Computed values

Formula	Symmetry	Case	Theory	Result
TaCu	Pm-3m, #221	-	DFT-PBEsol	mass per unit volume 13.86 g/cm3; average distance from each atom to its closest neighbor 2.670 Å; lattice parameter a 3.083 Å; mean distance d_avg of the 8 nearest atoms from the Ta site 2.670 Å
NbWTe4	-	isolated sheet, +1.5% uniaxial strain in its plane, at right angles to a shortest lattice vector	PW91	WF 4.93 eV
Pd2Zn3	P4/mmm	-	PET-OMat-S (machine-learned potential)	average volume per atom 14.6 Å^3/atom
NbSi4C5	Imm2, #44	at 4 GPa	DFT-PBEsol	DOS within ~0.2 eV of E_F 0.208 states/eV per atom